Computed values

When brownmillerite Sr2In2O5 (space group Ima2) (+0.8% uniaxial strain along [100]) is calculated with r2SCAN+D3(BJ)+SOC, the theoretical VBM–CBM gap is 1.4 eV.
We ran DFT-LDA on AgCuInTe$_4$Tl (space group I$\bar{4}$, #82) and found that its Hill shear modulus is 16.53 GPa, its VRH Young's modulus is 44.59 GPa, its C$_{11}$ is 62.88 GPa, its C$_{12}$ is 42.21 GPa, its C$_{13}$ is 42.70 GPa and its C$_{33}$ is 62.04 GPa.
When BiBr$_6$KNa$_2$ (space group R3, #146) (+1.6% (0001) biaxial strain, out-of-plane dimension fixed) is calculated with MACE-MPA-0 (machine-learned potential), the lowest ω$_{opt}$(Γ) (< 0 if imaginary) is 38.89 cm-1.
When 1T-HfS$_2$ (space group P$\bar{3}$m1, #164) is calculated with r2SCAN+D3(BJ), the unit cell dimension a is 3.620 Å, the cell length c is 5.863 Å, the ρ$_{calc}$ is 6.055 g cm⁻³, the average nearest-neighbor distance ⟨d$_{NN}$⟩ is 2.534 Å, the shortest Hf nearest-neighbour distance is 2.534 Å and the distance from Hf to its farthest first-shell neighbor is 2.534 Å. In experiments on it, a = 3.63 Å (1T) and the density is 6.03 g/cm³.
We ran DFT (PBEsol) on Ge$_2$NiPtTi$_2$ (space group P$\bar{4}$m2, #115) and found that its bulk modulus K is 163 GPa.
When Fe$_3$GaIn$_2$Ir$_3$Ti$_3$ (space group Imm2, #44) is calculated with r2SCAN meta-GGA, the volume is 14 Å³ per atom.
When As$_3$CdGeIn$_2$Sb (space group Cm, #8) (-1.5% axial strain in the [010] direction) is calculated with SevenNet-l3i5 (machine-learned potential) (remark: without LO-TO splitting), the highest Γ-point phonon frequency is 220 cm-1.
We ran HSE06 hybrid DFT on Y2Pt2Ni (space group Immm) (remark: doubtful: the average over energy may be far from the value at the Fermi level itself, and can even change the other way) and found that its DOS near E$_F$ (about ±0.2 eV) is 0.598 states/eV per atom.
We ran LDA (VWN) on AgCd (space group P4/mmm) and found that its DOS near E$_F$ (about ±0.2 eV) is 0.263 states/eV per atom, its mean Fermi speed is 14.91 10⁵ m/s, its orientationally averaged unscreened plasma frequency is 9.074 eV, its bare in-plane plasma frequency ω$_p$,ab is 9.043 eV, its c-axis unscreened plasma energy is 9.136 eV and its direction-averaged ρλ is 8.890 10⁻¹⁶ Ω m².
When CN$_2$Ru$_2$Ti (space group I4/mmm, #139) is calculated with DFT-LDA, the DOS near E$_F$ (about ±0.2 eV) is 1.103 states/eV per atom.
We ran EAM (force field) on Ag$_{10}$AuPt (space group Fmmm, #69) (remark: without LO-TO splitting) and found that its highest Γ-point phonon frequency is 182 cm-1.
When Mo$_3$S$_4$Se$_2$TaTe$_2$ (space group P3m1, #156) is calculated with r2SCAN+D3(BJ), the formation energy per atom is -0.8 eV per atom.
We ran G0W0+BSE on CrVO4-type InO$_4$V ([010]–[001] shear strain: +0.75%) and found that its binding energy E$_b$ of the lowest-energy direct exciton is 1.110 eV, its lowest bright exciton energy is 4.457 eV and its index of refraction at 589 nm (excitons included) is 2.019.
When BNb$_2$Sb (space group P6$_3$/mmc, #194) is calculated with HISS, the theoretical VBM–CBM gap is 0.0 eV.
We ran r2SCAN+D3(BJ)-ATM on In3AlNP3 (space group Cm) (+5.4% shear strain between [001] and [010]) and found that its ΔE vs. the undeformed cell is 8.123 meV/atom and its τ$_{shear}$ is 2.289 GPa.
We ran r2SCAN meta-GGA on Al$_2$B$_2$GaP$_5$ (space group Cm, #8) (+4.5% axial strain in the [010] direction) and found that its theoretical lowest direct band-gap energy E$_{dir}$ is 1.064 eV.